DFT results

r2SCAN+rVV10 on rescaled PBEsol geometries gives the molybdenum impurity atom on the (0001) facet of hexagonal Ru (space group P63/mmc) (A step (close-packed, square microfacet) of the unreconstructed stepped (01-19) surface, 10.5 Å mean terrace width, A/B steps alternating, 1 Mo every 8.1 Å along the step, referenced to substitutional Mo on a mid-terrace Ru site in the top layer) (remark: not checked against measurements) a site energy of the solute embedded in the step edge in place of one ruthenium atom of 0.06 eV, a site energy for substitution of a top-layer Ru atom at the foot of the step of -0.18 eV, a site energy E_site as an adatom attached to the step edge (bulk reference for the extra host Ru atom) of 0.22 eV and an E_site (solute adatom on the terrace, μ_Ru = E_bulk per atom) of 1.45 eV.
HSE06 on r2SCAN geometries (VASP) predicts that substitutional Si on the C site at the (3,1) single Shockley stacking fault on the (0001) plane in hexagonal C1 Si1 (space group P63mc) (4H, Zhdanov notation read toward the Si face, charge state 0, relative to the same defect on the bulk cubic site) (remark: not checked against measurements) has a segregation energy in a cubic-stacked layer 0.9 Å from the fault centre towards the cation face of 0.007 eV and a site energy E_site in cubic (ABC) stacking at a distance of 1.6 Å from the central plane of the fault in the anion-face direction of 0.020 eV.
HSE06 on r2SCAN geometries (VASP) predicts that thallium replacing aluminum at the intrinsic stacking fault on the (111) plane in cubic aluminum phosphide (AlP) (space group F-43m) (charge q = 0, vs. the same site in the bulk crystal) (remark: not checked against measurements) has an E_seg (hexagonal stacking, 0.4 Å from the fault midplane toward the cation face) of -0.006 eV and an E_site (hexagonal stacking, 2.8 Å from the fault midplane toward the anion face) of -0.020 eV.
PBEsol on rescaled r2SCAN geometries (VASP) gives interstitial He at the intrinsic stacking fault on (111) in GaP (space group F-43m) (charge 0, relative to its lowest site in the bulk) (remark: not checked against measurements) a site energy at 1.7 Å from the fault center toward the anion face, next to 3 Ga and 3 P of -0.206 eV.
RPBE on rescaled PBEsol geometries predicts that the tin impurity atom on the (100) facet of cubic Cu (space group Fm-3m) (unreconstructed vicinal (9 -1 1) surface, steps along [011], terrace width 11.4 Å, one Sn per 7.6 Å of step length, relative to Sn substituting for a surface-layer Cu atom at the terrace center) (remark: not checked against measurements) has a site energy of the solute embedded in the step edge in place of one copper atom of -0.10 eV, a site energy for substitution of a top-layer Cu atom at the foot of the step of 0.31 eV, a site energy E_site as an adatom attached to the step edge (bulk reference for the extra host Cu atom) of 0.08 eV and an E_site (solute adatom on the terrace, μ_Cu = E_bulk per atom) of 0.38 eV.
r2SCAN (VASP) predicts that Se on As's site at the intrinsic stacking fault on (111) in GaAs (space group F-43m) (charge +1, relative to its site in the bulk on the polar fault's lower-energy side) (remark: not checked against measurements; uncertain by about 0.005 eV from the potential step across the fault) has an E_site (hexagonal stacking, 0.4 Å from the fault midplane toward the anion face) of -0.026 eV, an E_seg (hexagonal stacking, 2.9 Å from the fault midplane toward the cation face) of -0.018 eV, a site energy E_site in cubic (ABC) stacking at a distance of 3.7 Å from the central plane of the fault in the anion-face direction of -0.004 eV and a site energy E_site in cubic (ABC) stacking at a distance of 10.2 Å from the central plane of the fault in the anion-face direction of 0.002 eV.
r2SCAN (VASP) gives indium replacing silicon at the intrinsic stacking fault on the (111) plane in cubic Si (space group Fd-3m) (charge q = -1, vs. the same site in the bulk crystal) (remark: not checked against measurements) an E_seg (hexagonal stacking, 0.4 Å from the fault midplane) of -0.110 eV, an E_seg (hexagonal stacking, 2.8 Å from the fault midplane) of -0.071 eV, a site energy at 3.6 Å from the fault center (cubic stacking) of -0.031 eV, a site energy at 5.9 Å from the fault center (cubic stacking) of 0.004 eV and a site energy at 9.8 Å from the fault center (cubic stacking) of -0.001 eV.
PBEsol on rescaled r2SCAN geometries (VASP) predicts that titanium replacing indium at the intrinsic stacking fault on the (111) plane in cubic indium arsenide (InAs) (space group F-43m) (net charge +1, measured from its energy in the bulk on whichever side of the polar fault is lower in energy) (remark: not checked against measurements; uncertain by about 0.005 eV from the potential step across the fault) has an E_seg (hexagonal stacking, 0.4 Å from the fault midplane toward the cation face) of -0.066 eV and an E_site (hexagonal stacking, 3.1 Å from the fault midplane toward the anion face) of -0.043 eV.
PBEsol on rescaled r2SCAN geometries (VASP) predicts that zinc replacing silver at the intrinsic stacking fault on the (111) plane in cubic Ag (space group Fm-3m) (vs. its position in the bulk host) (remark: not checked against measurements) has an E_seg (hexagonal stacking, 1.2 Å from the fault midplane) of -0.017 eV and a site energy at 3.6 Å from the fault center (cubic stacking) of -0.004 eV.
HSE06 on r2SCAN geometries (VASP) predicts that zinc replacing aluminum at the intrinsic stacking fault on the (111) plane in cubic aluminum antimonide (AlSb) (space group F-43m) (net charge -1, measured from its energy in the bulk on whichever side of the polar fault is lower in energy) (remark: not checked against measurements; uncertain by about 0.005 eV from the potential step across the fault) has an E_seg (hexagonal stacking, 0.5 Å from the fault midplane toward the cation face) of 0.010 eV and an E_site (hexagonal stacking, 3.1 Å from the fault midplane toward the anion face) of 0.003 eV.
r2SCAN (VASP) predicts that As substituting for Ge at the (111) coherent twin boundary in cubic Ge (space group Fd-3m) (q = 0, with its own carrier (heavy-doping limit), referenced to the same site in the bulk) (remark: not checked against measurements) has an E_seg (hexagonal stacking, 1.2 Å from the fault midplane) of -0.040 eV, a site energy at 2.1 Å from the fault center (cubic stacking) of -0.036 eV, a site energy at 4.5 Å from the fault center (cubic stacking) of 0.009 eV and a site energy at 5.3 Å from the fault center (cubic stacking) of 0.000 eV.
r2SCAN (VASP) gives silver replacing aluminum at the intrinsic stacking fault on the (111) plane in cubic Al (space group Fm-3m) (vs. its position in the bulk host) (remark: not checked against measurements) an E_seg (hexagonal stacking, 1.2 Å from the fault midplane) of 0.012 eV, a site energy at 3.5 Å from the fault center (cubic stacking) of 0.055 eV, a site energy at 5.8 Å from the fault center (cubic stacking) of -0.014 eV and a site energy at 10.4 Å from the fault center (cubic stacking) of -0.006 eV.